* L10 GaTi in P4/mmm: HSE06 hybrid DFT (remark: not checked against measurements) product ρλ of resistivity and mean free path (constant mean free path, along a) 9.11 ×10⁻¹⁶ Ω m², product ρλ of resistivity and mean free path (constant mean free path, along c) 13.1 ×10⁻¹⁶ Ω m², product ρλ of resistivity and mean free path (constant mean free path, averaged over directions) 10.1 ×10⁻¹⁶ Ω m²